Calculated properties

formula; symmetry; case; functional; remark; result
freestanding HfO2 membrane with (100) faces and 6 cation layers, derived from the polar oIII polymorph (Pca2_1); -; c-axis polarization, 1 H2O added to each side of the slab, in-plane cell area 25 Å²; r²SCAN+rVV10; not checked against measurements; "projection of the mid-slab polar displacement onto its bulk direction, normalized by the bulk magnitude 94 %; in-plane cation–anion polar displacement magnitude δ∥ at the film center 0.271 Å; magnitude of the relative cation–anion displacement along the surface normal in the middle of the slab 0.000 Å"
asymmetric 48.2° grain boundary (5 -7 1)/(-1 -1 1) (Σ15) in fcc Ir; -; -; PBEsol + Landauer transport; the same calculation in r2SCAN missed its lab check; "AR 0.581 fΩ m²; mean electron reflectance with the (5 -7 1) grain as the incident side 54.9 %; mean electron reflectance with the (-1 -1 1) grain as the incident side 51.9 %; specific Landauer conductance (per unit area) 0.9204 ×10¹⁵ S/m²"
indium zinc oxide (amorphous, 1 In per 1 Zn); -; "Zn atom (bonded to 4 O; 3.22 Å from the defect) at interstitial H (charge -1; as H on metal; nearest metals Zn at 1.7 Å, In at 1.9 Å, Zn at 2.5 Å, Zn at 3.2 Å and In at 3.3 Å)"; r2SCAN meta-GGA; "not checked against measurements; a learned potential made the glass; usually not the lowest form at this charge; without the cell's charged background, about 0.2 eV higher per unit of positive charge; with the core hole its sign may differ"; "Zn 1s binding energy shift in the initial-state approximation, relative to the Zn mean in the pristine film -0.04 eV; initial-state Zn 1s core-level binding energy shift relative to the same atom in the defect-free structure 0.06 eV"
amorphous Al2O3 with 7.2 OH per nm²; -; Cl atom (bonded to 3 F) of intact adsorbed ClF3, coverage 0.90 per nm²; PBEsol ΔSCF on r²SCAN+rVV10 geometries; "not checked against measurements; one small patch, and a learned potential made the glass; the surface is metastable, as it has a lower form; at best metastable, as a reacted form is lower; less sure, as electrons probably drifted into a level that the hole pulls down; functionals disagree widely"; Cl 2p3/2 core-level shift with respect to Cl bound to 3 F atoms in gaseous ClF3 -3.47 eV
gaseous Zr(tBu)Cl3; -; name: (tert-butyl)trichlorozirconium; ωB97M-V//ωB97X-D3(BJ); not checked against measurements; "vertical IE 8.90 eV; adiabatic ionization potential 8.13 eV; E(neutral) − E(anion) with both at the neutral equilibrium geometry 0.68 eV; adiabatic electron affinity (AEA) 1.24 eV; anion vertical detachment energy 1.75 eV"
Si; -; Rh_Si, charge 0, spin 1/2, about C3v symmetry, nucleus: Si with 4 Si at 2.35 to 2.36 Å, 7.79 Å from the atom with the most spin, mean of 3 alike; HSE06 hybrid DFT; "sensitive to the k-mesh; the isotropic part lacks core polarization"; "²⁹Si HFC Axx (principal value of smallest magnitude) -9.80 MHz; median-magnitude eigenvalue of A(²⁹Si) -10.1 MHz; ²⁹Si principal hyperfine coupling constant of largest magnitude -15.4 MHz"
aqueous equilibrium [Ge(C4H4O6)(OH)3(H2O)]⁻ ⇌ [Ge(C4H3O6)(OH)3]²⁻ + H2O + H⁺; -; ligand, in any protonation state: L-tartrate; LC-ωPBE-D3(BJ)/SMD//B3LYP-D4 with no outer waters and a literature proton hydration energy; "the same calculation in ωB97M-V/SMD missed its lab check; the method's mean absolute error on like measurements is 4.1 log units"; pK_a at 25 °C 1.1
Mo(N(CH3)2)4 adsorbed on Mo(110) precovered with 1.7 N(CH3)2 per nm²; -; surface cell area 1.75 nm²; optB88-vdW//rev-vdW-DF2; "the same calculation in rev-vdW-DF2 missed its lab check on clean surfaces; an adsorbed state may be short-lived"; change in E_ads with respect to the pristine surface (positive = less strongly bound) 0.29 eV
Si2H6* → SiH3SiH2* + H* on acac-precovered Ru(0001) (1.9 acac/nm²); -; 1.59 nm² cell, acac: acetylacetonate; r²SCAN+rVV10//rev-vdW-DF2; the same calculation in rev-vdW-DF2 missed its lab check on clean surfaces' barriers; apparent activation barrier, referenced to the gas-phase reactant -5.36 eV
a-InGaZnO4; -; "O atom (bonded to 2 In and 2 Zn; 3.37 Å from the defect) at an O vacancy (charge +2; the missing O was bonded to 2 In and 1 Zn; nearest metals Zn at 2.0 Å, In at 2.1 Å, In at 2.3 Å, Zn at 2.7 Å and Zn at 3.1 Å)"; LAK on r²SCAN geometries; "such values missed their lab check; a learned potential made the glass"; nuclear quadrupole coupling constant C_Q of ¹⁷O 3.08 MHz
gas-phase ion-pair formation e⁻ + PhPO3H2 → C6H6O2P⁺ (SMILES O=[P](O)c1ccccc1) + OH⁻ + e⁻; -; parent molecule: phenylphosphonic acid; PBE0-D3(BJ)//ωB97X-D3(BJ); not checked against measurements; thermochemical threshold at 0 K 10.23 eV
Cu; Fm-3m, #225; Ru solute atom at the (111) surface, substitutional Ru on an edge Cu site of the {100}-microfaceted (A) step of unreconstructed (557), terrace width 12.4 Å, Ru spacing 7.6 Å along the step; DFT (PBEsol); -; "Δz above the unrelaxed step-edge atoms -0.11 Å; lateral offset from the unrelaxed step edge toward the lower terrace -0.06 Å; closest Ru-Cu contact 2.48 Å"
gas-phase reaction AsOF2⁻ → AsF2⁻ + O; -; -; ωB97M-V//ωB97X-D3(BJ); not checked against measurements; dissociation energy (T = 0 K) 6.25 eV
gas-phase reaction Nb(OMe)5 → Nb(OMe)4 + OMe; -; -; ωB97M(2)//PBE0-D3(BJ); not checked against measurements; enthalpy of bond dissociation at 298 K 385.4 kJ/mol
amorphous SiO2 with 4.1 OH per nm²; -; "tris(acetylacetonato)ruthenium adsorbed on a full inhibitor layer of bis(dimethylamino)dimethylsilane (bound by SiMe2(NMe2)2 + H* → SiC4H12N* + C2H7N; 2.1 per nm²), less one molecule per cell,, 1.45 nm² cell, gas at 10 Pa"; transition-state theory on rev-vdW-DF2//r²SCAN+rVV10; "not checked against measurements; one patch of a glass that a learned potential made; the reference layer relaxed to a lower form; the slab has a lower form; with estimated vibrations"; base-10 logarithm of the equilibrium fractional coverage of the intact adsorbate at 250 °C, without reactions -5.8
amorphous Zr2Al2O7; -; reaction Al-O + NH3 → Al-NH2 + H-O of one molecule with one Al-O bond, at one 1.96 Å bond picked as typical, with the attacked Al bonded to 5 O, and the leaving O to 1 Al and 2 Zr at angles of 102° and 139° to the bond, at the transition state; r²SCAN+rVV10; "a learned potential made the glass; other bonds change too; the attacked bond doesn't fully break"; "atoms-in-molecules (AIM) charge on the Al undergoing attack 2.48 e; net Bader charge on the departing O -1.28 e; QTAIM charge of the molecule's N atom -1.64 e; net Bader charge on the transferring H 0.55 e"